First-principles data

According to r2SCAN, SrCaSeS [P4mm] has a magnetization M of 0.00 μB per atom.

At the r2SCAN level, NbW2MoB4 [Amm2] shows a magnetization M of 0.00 μB per atom.

According to r2SCAN, MnRh2Si [Pmma, #51] has a magnetization M of 0.00 μB per atom.

At the r2SCAN level, CuFe3O6 [R3] shows a magnetization M of 0.30 μB per atom.

According to PBE, NaGd2F7 [C2] has a magnetization M of 0.00 μB per atom.

At the r2SCAN level, Ga2CoGe [P42/mnm, #136] shows a magnetization M of 0.00 μB per atom.

According to r2SCAN0, CsPF6Ne2 [Fm-3m, #225] has a magnetization M of 0.00 μB per atom.

At the r2SCAN+rVV10 level, CdCsAs [Cmcm, #63] shows a magnetization M of 0.00 μB per atom.

At the r2SCAN level, ordered Cs0.75Na0.25Au [Pmmn, #59] shows a magnetization M of 0.00 μB per atom.

At the r2SCAN+U level, Mn2Sr2O5 [Cmcm, #63] shows a magnetization M of 0.00 μB per atom.

According to PBE, Fe6SiP2 [P-62m, #189] has a magnetization M of 1.06 μB per atom.

According to r2SCAN, Sn13Nb [Amm2, #38] has a magnetization M of 0.00 μB per atom.